Computed values

Calculations on a C atom (in C2F3O2; bonded to 2 O and C) of the adsorbed product of the step OH* + CF3COOH → O2CCF3* + H2O on hydroxylated (-111) surface of monoclinic ZrO2 with 4.5 bridging OH groups per nm² (0.75 nm⁻² coverage) with r²SCAN ΔSCF on r²SCAN+rVV10 geometries (remark: its lab check passed, but had no case like this; the product may have lower forms; less sure, as electrons probably drifted into a level that the hole pulls down) yield a C 1s binding energy (referenced to the vacuum level of the adsorbate-free surface, calibrated to one measured line) of 293.78 eV.

Calculations on the asymmetric 43.1° grain boundary (3 -15 5)/(13 -9 3) (Σ37) in fluorite NiSi2 with r²SCAN + Landauer transport (remark: this method missed its lab check on pure metals' clean boundaries; a form of nearly equal energy has another resistance) yield a specific resistance of 3.76 fΩ m², a mean reflection coefficient for electrons arriving from the (3 -15 5) grain of 66.6 %, a mean reflection coefficient for electrons arriving from the (13 -9 3) grain of 67.6 % and a specific Landauer conductance (per unit area) of 0.1786 ×10¹⁵ S/m².

Calculations on the gas-phase reaction Li(NEt2) → Li(NHEt) + C2H4 with ωB97M-V//PBE0-D3(BJ) (remark: not checked against measurements) yield a ΔrH(298 K) of 84.4 kJ mol⁻¹, a free energy change ΔG for the reaction at 298 K, 1 bar of 35 kJ mol⁻¹, a free energy change ΔG for the reaction at 500 K, 1 bar of 1 kJ mol⁻¹ and a free energy change ΔG for the reaction at 700 K, 1 bar of -33 kJ mol⁻¹.

With DFT (r2SCAN), we obtain for the N_i-B_Al complex in wurtzite aluminum nitride (net charge -1 e) a Bader charge of one N atom 0.7 Å from the defect center of -1.57 e, a Bader charge of one N atom 1.8 Å from the defect center of -2.29 e, a Bader charge of one N atom 2.0 Å from the defect center of -1.64 e, a ⟨q_Bader⟩ over 2 N atoms at 2.1 Å from the defect centre of -2.32 e, a Bader charge of one Al atom 2.3 Å from the defect center of 2.42 e and a ⟨q_Bader⟩ over 2 Al atoms at 2.7 Å from the defect centre of 2.41 e.

Calculations on a Ga atom (neighbours O at 1.84, 1.85 and 1.87 Å; H at 1.65 Å; nearest metal Zn at 3.17 Å; 1.65 Å from the defect) at an O vacancy holding two H (charge +2; as one H on metal and a hydroxyl; the missing O was bonded to 1 In, 1 Ga and 2 Zn; nearest metals Ga at 1.8 Å, In at 2.1 Å, Zn at 2.4 Å, Zn at 2.5 Å and In at 3.5 Å) in amorphous InGaZnO4 quenched at 270 K/ps with HSE06 ΔSCF on r²SCAN geometries (remark: not checked against measurements; a learned potential made the glass; without the cell's charged background, about 0.2 eV higher per unit of positive charge) yield an EB(Ga 2p) − ⟨EB(Ga 2p, defect-free film)⟩ of 0.63 eV.

Calculations on the anatase polymorph of TiO2 doped substitutionally with 1 Al (for Ti) and interstitially with 1 Li per 8 formula units (most stable arrangement identified, P222 cell fully relaxed at 0 GPa) with DFT (PBEsol) (remark: not checked against measurements) yield a calculated band gap of 2.1 eV.

With RPBE on r²SCAN geometries, we obtain for cobalt diffusion by exchange with a vacancy in cubic nickel monoaluminide (Pm-3m, no. 221) (Al-site substitutional–vacancy pair, vacancy also on the Al site) (remark: not checked against measurements) a vacancy–solute binding energy, positive for attraction of 0.13 eV.

Calculations on the gas-phase reaction TaCl4(OiPr) → TaCl4 + OiPr with CCSD(T)//PBE0-D3(BJ) (remark: not checked against measurements) yield a BDE_298 of 415.0 kJ mol⁻¹.